{"compound": "otherwise H-terminated GaN(0001)", "system": "reaction AlCl3(g) + NH2* → NH(AlCl2)* + HCl(g) (exchange with a surface group; the two bonds swap partners) at a surface Ga atom, θ_H = 0.75 ML, neighbouring Ga site occupied by H, cell area 1.05 nm²", "method": "rev-vdW-DF2//r2SCAN+rVV10", "remark": "not checked against measurements; no saddle was found; the surface rearranged as it relaxed", "Ea (relative to the adsorbed state) [eV]": 2.13, "overall reaction barrier, maximum energy rise from any state to a subsequent state, including product desorption [eV]": 2.13}